amorphous Si70B23Ca7 oxynitride with 19% N; r2SCAN+rVV10 (remark: a learned potential made the glass; the cells have voids); harmonic heat capacity (100 K) 0.258 J/(g K); harmonic heat capacity (150 K) 0.408 J/(g K); harmonic heat capacity (200 K) 0.539 J/(g K); harmonic heat capacity (250 K) 0.651 J/(g K); harmonic heat capacity (300 K) 0.747 J/(g K); harmonic heat capacity (400 K) 0.895 J/(g K)
melt-quenched amorphous TaO (atomic ratio Ta:O = 28.6:71.4), tantalum-site titanium (Ti_Ta), mean across sites; HSE06 (remark: this method missed its lab check; a learned potential made the glass); vertical level above valence band (charge 0 to -1) 2.79 eV; vertical level below conduction band (charge 0 to -1) 2.10 eV; vertical level above valence band (charge -2 to -1) 3.54 eV; vertical level below conduction band (charge -2 to -1) 1.35 eV
amorphous Sn80Ga20 oxide; r2SCAN (remark: a learned potential made the glass); static dielectric constant 14.175
melt-quenched amorphous TaZrSiOx (Ta:Zr:Si = 65:27:8); r2SCAN+rVV10 (remark: a learned potential made the glass); density 6.805 g/cm³; Young's modulus 98.736 GPa; mean coordination of the cations 5.761; mean bond length 1.993 Å; formation energy -3.158 eV/atom